Q: What does DFT (r2SCAN) give for ScZrN2 [I4_1/amd]?
A: The shear modulus is 179 GPa and the Young's modulus is 430 GPa.

Q: What does DFT (r2SCAN) give for CoNi3Ge3Sb [Pm]?
A: The shear modulus is 67 GPa and the Young's modulus is 173 GPa.